Computed values

Calculations on a neutral sulfur-on-selenium antisite defect (S_Se) in TiMoS₂Se₂ (No. 187) (supercell size: 24 atoms, reference: pure elements) with r²SCAN (remark: doubtful: it includes the strain energy of another functional's geometry) yield a formation energy of -0.36 eV.

Calculations on the TiSi (1 0 0) surface (No. 65) (9.0 Å thin film) with GGA-PBEsol (remark: doubtful) yield a density of states within about 0.2 eV of the Fermi level of 0.772 states/eV per atom.

Calculations on a freestanding sheet of CdI2-type PtO₂ (2 monolayers) with DFT-LDA yield an electron affinity of 5.55 eV.

Calculations on MoN (No. 194) with r²SCAN yield a formation energy of -0.50 eV per atom. In experiments on MoN (phase not stated), the formation enthalpy is -0.369 eV/atom.

Calculations on RuCuAl4 (I422) with r²SCAN yield a formation energy of -0.33 eV per atom.

Calculations on the BeMgO₂ (11-20) surface (No. 156) (6.1 Å thin film) with HSE06@PBE yield an electron affinity of 1.86 eV.

With GGA-PBE, we obtain for ordered W₀.₃₇₅Mo₀.₆₂₅ (No. 47) a lattice constant a of 3.169 Å, a lattice constant b of 4.485 Å and a lattice constant c of 8.976 Å.

Calculations on the In₂WO₆ (0 0 1) surface (No. 136) (14.5 Å thin film) with GGA-PBE yield an ionization energy of 4.79 eV.

With PBE+D3(BJ), we obtain for ordered MgBr₁.₅I₀.₅ (No. 156) a lattice constant a of 3.905 Å and a lattice constant c of 12.80 Å.

With PBE0@PBE, we obtain for a freestanding sheet of monoclinic As₂Se₃ (No. 14) (2 monolayers) an ionization energy of 6.24 eV.

With CHGNet 0.3.0 (machine-learned potential), we obtain for the CoAg (11-20) surface (No. 187) (5.4 Å thin film) a surface energy of 0.69 J/m².

Calculations on Ga substituting for Ge in LaPd2Ge2 (I4/mmm) (25% Ga) with rSCAN yield a density of states within about 0.4 eV of the Fermi level of 0.587 states/eV per atom.

Calculations on a neutral Sn-on-Ge antisite in Sn3Ge (P-4m2) (under -1.6% of biaxial strain in the (001) plane, 32-atom cell, Ge-rich) with r²SCAN (remark: doubtful: it includes the strain energy of another functional's geometry) yield a formation energy of -0.27 eV.

Calculations on a neutral tellurium-on-tin antisite defect (Te_Sn) (6-fold site) in ordered Sn₀.₄Ge₀.₆Se₀.₆Te₀.₄ (No. 8) (supercell size: 30 atoms, reference: pure elements) with revTPSS (remark: doubtful: it includes the strain energy of another functional's geometry) yield a formation energy of 1.77 eV.

With r²SCAN, we obtain for the rock-salt BaSe (0 0 1) surface (No. 225) (13.3 Å thin film) an ionization energy of 4.43 eV. As measured, BaSe (cubic, Fm-3m) has an ionisation energy of 4.7 eV (298 K, photoelectric threshold).

With GGA-PBEsol, we obtain for ordered Ba₀.₅Sr₀.₅TiO₃ (No. 225) a mean electronic relative permittivity of 6.561, a long-wavelength refractive index (mean over directions) of 2.562 and a birefringence (extraordinary less ordinary index) of 0.000. When Ba0.5Sr0.5TiO3 (alloy, Pm-3m) is measured, the electronic permittivity is 5.48 (298 K, square of refractive index, film deposited at 50% OMR, refractive index squared) and the refractive index is 2.37 (film, at 600 nm, 298 K).

With GGA-PBEsol, we obtain for the (11-20) face of sudburyite (PdSb) (No. 194) (6.1 Å thin film) a calculated band gap of 0.00 eV. When bulk PdSb (B8_1, P63/mmc) is measured, the band gap is 0 eV (a metal, no gap).

With GGA-PBE, we obtain for a sheet of In2BrCl (remark: doubtful: the cell and its end members may not have kept one structure) an energy of mixing from InCl and InBr as such sheets of 6.966 meV/atom.

Calculations on the (11-20) surface of CsNaF2 (R-3m) (7.6 Å film) with GGA-PBEsol yield an ionization energy of 5.41 eV.

With r2SCAN+D3(BJ), we obtain for I substituting for Se (site 1 of 3) in In4Se3S (P3m1) (1 in 12) (remark: doubtful: the moment doesn't fit the electron count, so bands are partly filled on this k-mesh) a net spin moment of the cell of 0.778 μB and a largest spin moment on one atom of 0.048 μB.

With GGA-PBEsol, we obtain for ScGaIn2O6 (R3) a volume of 11.6 Å³ per atom.

Calculations on IrNiGeSi (No. 26) with GGA-PBEsol yield a formation energy of -0.52 eV per atom.

Calculations on the AlNbO₄ (0 1 0) surface (No. 65) (6.6 Å thin film) with GGA-PBE yield a surface energy of 0.22 J/m².

With GGA-PBEsol, we obtain for In₂YAl₃N₆ (No. 8) a calculated band gap of 1.52 eV.

With PW91, we obtain for the NbO₂ (1 1 0) surface (No. 88) (10.3 Å thin film) a work function of 3.81 eV.

With PBE+U, we obtain for ordered Ba₀.₅Sr₀.₅Zr₀.₅Ti₀.₅O₃ (No. 47) a hole mass (harmonic mean over directions) of 1.317 m_e.

With GGA-PBEsol, we obtain for the Fe₂PtNi₃ (1 1 0) surface (No. 123) (7.3 Å thin film) a mean distance to the nearest neighbour of 2.429 Å, a distance between the film's outermost nuclei of 5.712 Å and a shortest distance between two atoms of 2.395 Å.

Calculations on the (010) surface of SiO2 (Cc) (4.4 Å film) with GGA-PBE yield an electron affinity of 2.87 eV. In experiments on SiO2 (phase not stated), the electron affinity is 0.9 eV.

Calculations on the Cu₂HfP₂ (0001) surface (No. 164) (12.1 Å thin film) with GGA-PBE (remark: doubtful: it includes the strain energy of another functional's geometry) yield a surface energy of 0.62 J/m².

Calculations on Sc3In2N5 (R-3m) with r²SCAN yield a hole mass (harmonic mean over directions) of 0.423 m_e.

With rev-vdW-DF2, we obtain for a sheet of Ge2Sb4Se3Te5 (Cm) (1 layer) a formation energy of -0.10 eV per atom.

With GGA-PBEsol, we obtain for the WCu (1 0 0) surface (No. 129) (6.4 Å thin film) a work function of 4.04 eV.